| crystal | symmetry | system | method | enthalpy of formation [eV/atom] |
|---|---|---|---|---|
| Mg6Ni3Zn | P63/mmc, hexagonal | treated as non-magnetic | r2SCAN | -0.03 |